Q: What does ωB97M-V/SMD//B3LYP-D4 give for the third saddle point along the reaction path for In–P bond rupture by HF in water-solvated In(OH)2(H2O)-PH2 (cluster model for InP) (4 further explicit waters, etchant at 1 mol/L, a path on which the metal first binds the new group; at this point: In-P breaks)?
A: The In(central)–P(leaving) Wiberg index is 0.11, the partial charge on the central In from IAO population analysis is 1.59 e and the leaving P atom charge (IAO) is 0.07 e.